[DFT (LDA)] TlInCl6 in C2 (remark: doubtful: it includes the strain energy of another functional's geometry): ΔH_mix relative to InCl3 (C2/m) and TlCl3 (C2/m) = 1.613 meV/atom